Calculated properties

Task: estimate the DFT (PBE) result for LuTaO₄ (space group P2/c) (remark: doubtful).
Answer: conduction-band effective mass 1.58 mₑ

Q: What does PW91 give for In2O3 (space group P3121)?
A: The conduction-band effective mass is 0.13 mₑ.
In the lab, In2O3 (Ia-3) shows an electron mass of 0.3 m_e (crystalline).

Task: estimate the mBJ result for Zn₄S₃Se (space group Pm) (+0.75% uniaxial strain along [001]).
Answer: conduction-band effective mass 0.25 mₑ

Q: What does r2SCAN meta-GGA give for GeSe₂ (space group Fdd2) (+1.5% biaxial strain in the (001) plane)?
A: The conduction-band effective mass is 4.88 mₑ.

Q: What does PW91 give for Pb₈SSe₄Te₃ (space group P3m1)?
A: The conduction-band effective mass is 0.54 mₑ.

Q: What does WC give for K₃ClI₂ (space group P3̄m1)?
A: The conduction-band effective mass is 0.36 mₑ.

Task: estimate the optB88-vdW result for 8H-SiC (space group P63mc) (+1.5% uniaxial strain along [11-20], other dimensions held).
Answer: conduction-band effective mass 0.40 mₑ
In the lab, unstrained SiC (α, wurtzite, P63mc) shows an electron mass of 0.6 m_e.

Task: estimate the DFT (PBE) result for In₄Ga₃ScN₈ (space group Pm).
Answer: conduction-band effective mass 0.09 mₑ

Q: What does PBE+D3(BJ) give for Sn₂S₃Se (space group P3m1)?
A: The conduction-band effective mass is 0.34 mₑ.

Task: estimate the DFT (PBE) result for Sc3InN4 (space group R-3m) (+1.2% uniaxial strain along [1-100]) (remark: doubtful).
Answer: conduction-band effective mass 0.44 mₑ

Task: estimate the RPBE+D3 result for AlB₃As₄ (space group P4̄3m).
Answer: conduction-band effective mass 0.22 mₑ

Task: estimate the DFT (PBE) result for Zr₃Si₅C₈ (space group P4̄) (+1% biaxial strain in the (100) plane).
Answer: conduction-band effective mass 0.47 mₑ

Task: estimate the rev-vdW-DF2 result for Mg₂SnSiAs₄ (space group I4̄).
Answer: conduction-band effective mass 0.07 mₑ

Task: estimate the DFT (PBE) result for GaBiO₄ (space group P3₁21).
Answer: conduction-band effective mass 0.39 mₑ

Q: What does SCAN give for a two-dimensional (2D) nanosheet of Mo₂S₃Se (-0.75% uniaxial strain along a shortest lattice vector)?
A: The conduction-band effective mass is 0.46 mₑ.

Task: estimate the DFT (PBEsol) result for KNaBeF₄ (space group P6₃).
Answer: conduction-band effective mass 0.64 mₑ